Computed values

CdSnPAs (space group I212121), +2% biaxial strain in the (100) plane, other dimensions held by N12 → strain-induced change in total energy 7.578 meV atom⁻¹, mean in-plane stress σ∥ (positive = tensile) 2.364 GPa
MgSeO4 (space group Cmcm), on the lattice of MgMoO4 by HSE → theoretical lowest direct band-gap energy E_dir 5.041 eV
ordered Mg0.75Cd0.25O (space group P-43m) by GGA-PBEsol (remark: without LO-TO splitting) → highest phonon wavenumber at q = 0 (without LO–TO splitting) 520 1/cm
TiVTa2O8 (space group Imm2) by BEEF-vdW → volume 11.5 Å³/atom
SrIrSn (space group P4/nmm) by GGA-PBEsol → ab-plane ρ × λ 19.66 10⁻¹⁶ Ω m², c-axis resistivity–mean free path product 24.35 10⁻¹⁶ Ω m², Poisson's ratio (Hill) 0.261, polycrystalline longitudinal elastic wave velocity vl 3.437 km/s, speed of sound (shear waves, polycrystal) 1.953 km/s, Debye temperature from elastic constants 221.5 K
orthorhombic cadmium diphosphide, +2.4% (001) biaxial strain by HSE → theoretical energy band gap 2.10 eV; vs experimental value: unstrained CdP2 (phase not stated): band gap 1.93 eV (approximate)
AgZnGa6 (space group P4/mmm) by vdW-DF3-opt1 → electronic density of states near the Fermi level (within about 0.2 eV) 0.346 states/eV per atom
Ti2BC (space group Amm2) by PET-MAD-S 1.6 (machine-learned potential) → bulk modulus B 211 GPa
ZrCuSn (space group P63mc), +1% (0001) biaxial strain by DFT-LDA → electronic density of states near the Fermi level (within about 0.2 eV) 0.378 states/eV per atom
Sc2PdAu (space group P4/mmm) by r²SCAN → room-temperature resistivity 23.6 μΩ cm
Li4SrAs2 (space group R-3m) by r2SCAN+SOC → directionally averaged hole effective mass (harmonic mean) 0.377 m_e
WRh5Al4 (space group P4/mmm) by GGA-PBEsol → lowest zone-center optical phonon frequency (negative if imaginary) 70.71 1/cm
CsRb2Ir3Te6 (space group Cm) by GGA-PBEsol → Debye temperature from elastic constants 198.5 K
MgGa2PbN4 (space group Pmm2) by TASK → average electron effective mass 0.15 m_e
Ti3RuAg4 (space group P4/mmm) by MACE-MPA-0 (machine-learned potential) → Hill shear modulus 28.10 GPa, polycrystalline Young's modulus (Hill) 78.32 GPa, second-order elastic constant C11 146.3 GPa, second-order elastic constant C12 132.0 GPa, second-order elastic constant C13 110.8 GPa, second-order elastic constant C33 125.7 GPa
InAlGa2As4 (space group Cm) by GGA-PBEsol → E_mix (ref. InAl3As4 and InGa3As4, both Cm) 1.697 meV atom⁻¹
NiSiS3 (space group C2/m), in the PdSiS3 lattice by r2SCAN+rVV10 → average nearest-neighbor distance ⟨dNN⟩ 2.159 angstrom, avg. NN distance at the Ni site (4 neighbors) 2.226 angstrom
VCo3Al2 (space group P4/mmm) by r²SCAN → volume 11.6 Å³/atom
Na2BaSrSb2 (space group P-4m2) by PET-OMAD-S (machine-learned potential) → volume 38.0 Å³/atom
HfZn3Ga3 (space group R-3m) by r²SCAN → volume 17.7 Å³/atom
RuGaGe (space group F-43m) by vdW-DF3-opt2 → lowest zone-center optical phonon frequency (negative if imaginary) 171.7 1/cm
NiSnF6 (space group R-3) by GGA-PBEsol → enthalpy of formation -2.16 eV atom⁻¹
SnGe4Si (space group P3m1) by MACE-MPA-0 (machine-learned potential) → Hill shear modulus 30.35 GPa, polycrystalline Young's modulus (Hill) 78.72 GPa, second-order elastic constant C11 108.2 GPa, second-order elastic constant C12 44.17 GPa, second-order elastic constant C13 39.39 GPa, second-order elastic constant C33 118.9 GPa
SrCO3 (space group Imm2) by AM05 → theoretical lowest direct band-gap energy E_dir 4.871 eV
Sc6Zn2CO (space group Fm-3m) by HSE → volume 17.4 Å³/atom
Sc2GaN3 (space group P-3m1), -0.5% (0001) biaxial strain by CHGNet 0.3.0 (machine-learned potential) → volume 10.9 Å³/atom
Ag2Au (space group I4/mmm) by EAM (force field) (remark: without LO-TO splitting) → highest phonon wavenumber at q = 0 (without LO–TO splitting) 149 1/cm
MgCdZnSe3 (space group P63mc) by GGA-PBEsol (remark: doubtful) → direction-averaged optical dielectric constant 6.507, mean phonon thermal conductivity κph at a temperature of 300 K 5.176 W m⁻¹ K⁻¹, phonon thermal conductivity κph in the plane normal to c at 300 K 5.884 W m⁻¹ K⁻¹, lattice thermal conductivity κL along c at 300 K 3.759 W m⁻¹ K⁻¹, isotropic average of the lattice thermal conductivity tensor at 300 K in the absence of isotopic disorder 5.346 W m⁻¹ K⁻¹, isotropically averaged refractive index n(λ → ∞) 2.551
Zr3CuAl3Ge2 (space group P-62m) by OFR2 (remark: doubtful: it includes the strain energy of another functional's geometry) → enthalpy of formation -0.62 eV atom⁻¹
Cd4SSe2Te (space group P-4m2), at a pressure of 2 GPa by PBEsol+D3(BJ)-ATM → theoretical lowest direct band-gap energy E_dir 0.558 eV
CdPd2Cu (space group Fm-3m), in the ZnPd2Cu lattice by MACE-MPA-0 (machine-learned potential) → lowest zone-center optical phonon frequency (negative if imaginary) 171.8 1/cm
NbMnRuIr (space group F-43m) by DFT-LDA → net magnetic moment μ 1.18 Bohr magnetons per atom